When the copper silicide Cu7Si (space group Fm-3m) is calculated with HSE (remark: without LO-TO splitting), the maximum zone-center phonon frequency (no LO-TO splitting) is 268 1/cm.

We ran GGA-PBEsol on the strontium copper germanide SrCuGe (space group P6_3/mmc) (biaxial ε∥ = +1.6%, (11-20) plane) (remark: without LO-TO splitting) and found that its maximum zone-center phonon frequency (no LO-TO splitting) is 227 1/cm.

We ran GGA-PBEsol on ordered Mg0.5Hg0.5S (space group Cm) (remark: without LO-TO splitting) and found that its maximum zone-center phonon frequency (no LO-TO splitting) is 346 1/cm.

When InBN2 (space group P-4m2) (+1.5% biaxial strain in the (110) plane) is calculated with GGA-PBEsol (remark: without LO-TO splitting), the maximum zone-center phonon frequency (no LO-TO splitting) is 870 1/cm.

We ran r²SCAN+D3(BJ) on Li3PSe4 (space group I-42m) (remark: without LO-TO splitting) and found that its maximum zone-center phonon frequency (no LO-TO splitting) is 438 1/cm.

When Hf2TiRu3Fe3Si3 (space group Imm2) is calculated with SevenNet-0 (machine-learned potential) (remark: without LO-TO splitting), the maximum zone-center phonon frequency (no LO-TO splitting) is 298 1/cm.

When ordered Sn0.125Si0.375Ge0.5 (space group P3m1) (at a pressure of 0.5 GPa) is calculated with r²SCAN (remark: without LO-TO splitting), the maximum zone-center phonon frequency (no LO-TO splitting) is 459 1/cm.

When the silver mercury gallium telluride AgHg2GaTe4 (space group I-42m) (biaxial ε∥ = -1.2%, (001) plane) is calculated with PET-OMAD-S+D3(BJ) (machine-learned potential) (remark: without LO-TO splitting), the maximum zone-center phonon frequency (no LO-TO splitting) is 206 1/cm.

We ran GGA-PBEsol on the iron tin fluoride FeSnF6 (space group R-3) (remark: without LO-TO splitting) and found that its maximum zone-center phonon frequency (no LO-TO splitting) is 482 1/cm.

We ran SevenNet-l3i5 (machine-learned potential) on the barium niobium oxide Ba2Nb2O7 (space group C2/m) (at a pressure of 4 GPa) (remark: without LO-TO splitting) and found that its maximum zone-center phonon frequency (no LO-TO splitting) is 860 1/cm.

We ran GGA-PBEsol on Ta3Ti2 (space group I4/mmm) (remark: without LO-TO splitting) and found that its maximum zone-center phonon frequency (no LO-TO splitting) is 211 1/cm.

We ran r²SCAN on Hf2Pd3Ag (space group P4mm) (+0.5% uniaxial strain along [001]) (remark: without LO-TO splitting) and found that its maximum zone-center phonon frequency (no LO-TO splitting) is 184 1/cm.